According to r²SCAN, the (310) surface of Nb3Te [Pm-3n] has an E_surf of 1.93 J/m^2.
According to r²SCAN+rVV10, tetragonal Cu2GeSe4 [No. 121] has a density of 5.57 g/cm3, a ΔE vs. competing phases of 63 meV per atom, a cohesive energy of 3.51 eV per atom and an electronic DOS g(EF) of 0.81 per eV per atom.
According to HSE06 with spin-orbit coupling where it matters, averaged at 300 K, over all directions, Li2SnGeS4 [I-42m] (carriers: holes) has a ⟨mh*⟩ (HSE06) of 0.71 m0.
According to rev-vdW-DF2, trigonal Pb2La4ICl2 [No. 164] has a net magnetization of 0.00 Bohr magnetons per atom.